DFT results

Bi1 Cu1 O2 (R$\bar{3}$m, no. 166) was studied in GAM, where its elastic Debye temperature equals 234.4 K.
Fe1 Ge2 Sc1 Ta1 (C2/m, no. 12) was studied in HSE06, where its energy of formation equals -0.28 eV per atom.
Within PBEsol, As3 Bi2 Ga1 In4 (Imm2, no. 44) is found to have a volume of 24.8 Å³ per atom.
PdRuSi2 (P4mm) was studied in RPA@r²SCAN, where its energy of formation equals -0.42 eV per atom.
Y6ScInN8 (P2/m) was studied in SOGGA11-X, where its computed smallest direct gap equals 3.178 eV and its median energy of the optical transitions equals 8.441 eV.
Within r2SCAN, Nb1 W8 (I4/mmm, no. 139) (+3% biaxial strain in the (001) plane) is found to have a lattice constant a of 9.844 Å, a lattice constant c of 3.119 Å, a density of 17.18 g/cm³, a mean distance to the nearest neighbour of 2.772 Å, a shortest distance from W to its first shell of neighbours of 2.745 Å and a longest distance from W to its first shell of neighbours of 2.821 Å.
Within PBEsol, Al2OTe2 (Imm2) is found to have a bulk modulus of 16 GPa.
Cd2 Pb1 S3 (C2/c, no. 15) (on the lattice of PbCd2Se3) was studied in r2SCAN, where its computed smallest direct gap equals 1.602 eV.